Calculated properties

formula & space group & theory & energy of mixing from Ag2CdGeS3Se and Cu2CdGeS3Se in the Cm structure [meV/atom] \\
\hline
CuAgCdGeS$_{3}$Se & P1 & LDA & -0.882 \\